DFT results

* CoPdNi6 (space group P4/mmm): PET-OMat-S (machine-learned potential) atomic volume 11.4 Å³ per atom